* FeCo (110) (Pm$\bar{3}$m)/KZnF$_{3}$ (100) (Pm$\bar{3}$m) junction, lattice match 2: r2SCAN+rVV10 (remark: this method failed a lab check: work of separation) separation work 1.16 J m⁻²
* P42/mnm IrO2(100) on Fm-3m Cu(111), fit 2: r2SCAN+rVV10 separation work 2.54 J m⁻², shortest interatomic distance across the interface 1.93 Å, work function difference (film minus the substrate) 1.19 eV
* Ag (111) (Fm$\bar{3}$m)/TiAl (101) (P4/mmm) junction: r2SCAN+rVV10 separation work 2.83 J m⁻², shortest interatomic distance across the interface 2.78 Å, work function difference (film minus the substrate) 0.208 eV
* NaCl (110) (Fm$\bar{3}$m)/Ga$_{2}$Se$_{3}$ (010) (Cc) junction: r2SCAN+rVV10 separation work 0.653 J m⁻², shortest interatomic distance across the interface 2.36 Å, interfacial dipole energy -0.745 eV
* CaSnO$_{3}$ (001) (Pnma)/SiGe (110) (F$\bar{4}$3m) junction, lattice match 2: r2SCAN+rVV10 separation work 2.39 J m⁻², shortest interatomic distance across the interface 1.64 Å, interfacial dipole energy -0.648 eV
* Fm-3m VN(100) on F-43m CdS(100): r2SCAN+rVV10 (remark: this method failed a lab check: work of separation) separation work 0.859 J m⁻²
* Ir(001) on TiO2(101) (anatase structure): r2SCAN+rVV10 (remark: this method failed a lab check: a work of adhesion's change between two substrates) ideal work of separation (W$_{sep}$) 1.39 J m⁻², W$_{ad}$ (capped at 2γ_metal) 1.39 J m⁻², wetting angle θ 128 deg
* Pnma CaSnO3(100) on P21/c LaTaO4(100): r2SCAN+rVV10 separation work 1.47 J m⁻², shortest interatomic distance across the interface 2.32 Å, interfacial dipole energy 0.596 eV
* ZnF$_{2}$ (101) (P4$_{2}$/mnm)/ZrO$_{2}$ (110) (P2$_{1}$/c) junction: r2SCAN+rVV10 separation work 1.50 J m⁻², shortest interatomic distance across the interface 1.88 Å, interfacial dipole energy 1.29 eV
* Fm-3m LaSe(100) on P63/mmc WB2(10-12): r2SCAN+rVV10 separation work 2.17 J m⁻², shortest interatomic distance across the interface 2.64 Å, work function difference (film minus the substrate) -2.47 eV
* P-43m Cu3TaSe4(110) on Fd-3m ZnGa2O4(110): r2SCAN+rVV10 separation work 1.16 J m⁻², shortest interatomic distance across the interface 2.06 Å, interfacial dipole energy -0.207 eV
* P6/mmm ScB2(10-11) on Fm-3m CaO(100): r2SCAN+rVV10 (remark: this method failed a lab check: work of separation) separation work 0.735 J m⁻²